Computed values

r2SCAN predicts that BaRh<sub>2</sub>Si<sub>2</sub> [P2<sub>1</sub>/c] has a formation energy of -0.96 eV/atom.

r2SCAN predicts that Mn<sub>2</sub>IrGa [P4/mmm] has a formation energy of -0.42 eV/atom.

r²SCAN+rVV10 predicts that CsTlAg2Br6 [R3] has a formation energy of -0.80 eV/atom.

r²SCAN+rVV10 gives C<sub>6</sub>H<sub>12</sub>CoN<sub>8</sub>O<sub>8</sub> [P-1] a formation energy of -0.35 eV/atom.

r2SCAN predicts that Ca2TiIr4Ge3 [P-4m2] has a formation energy of -0.78 eV/atom.

r2SCAN predicts that CeCoSiN [P4/nmm] has a formation energy of -1.16 eV/atom.

r2SCAN predicts that Hf<sub>4</sub>Al<sub>2</sub>CN [P-3m1] has a formation energy of -0.97 eV/atom.

r2SCAN predicts that TiVAl [C2/m] has a formation energy of -0.29 eV/atom.

r2SCAN predicts that CuZn(SO<sub>4</sub>)<sub>2</sub> [P2<sub>1</sub>/c] has a formation energy of -1.40 eV/atom.

r2SCAN predicts that Ca<sub>2</sub>Ir<sub>2</sub>Ge<sub>2</sub>B [C2/m] has a formation energy of -0.78 eV/atom.

r²SCAN+rVV10 predicts that KSbS<sub>2</sub> [P2/c] has a formation energy of -0.87 eV/atom.

r2SCAN gives Sr2AgGa3 [Pmm2] a formation energy of -0.48 eV/atom.

r2SCAN predicts that Ca11GaP9 [Iba2] has a formation energy of -1.31 eV/atom.

r²SCAN+rVV10 gives In<sub>12</sub>Bi<sub>3</sub>Sb [P4/mmm] a formation energy of 0.04 eV/atom.

r2SCAN gives Nb2Mo3 [I4/mmm] a formation energy of -0.13 eV/atom.

r2SCAN predicts that Ba<sub>12</sub>SrAu<sub>6</sub> [Im-3] has a formation energy of -0.51 eV/atom.